DFT results

1. gaseous RuCl4: ωB97M-V//ωB97X-D3(BJ) (remark: a ground state's spin is unsure) ground-state spin multiplicity 1
2. gaseous RuFCl2⁺, cation of: dichlorofluororuthenium: ωB97M-V//ωB97X-D3(BJ) (remark: a ground state's spin is unsure) ground-state spin multiplicity 3
3. gaseous LaI2⁻, anion of: lanthanum diiodide: ωB97M-V//ωB97X-D3(BJ) ground-state spin multiplicity 1
4. gaseous NiHCl: ωB97M-V//PBE0-D3(BJ) (remark: the program warned about an electronic state) ground-state spin multiplicity 3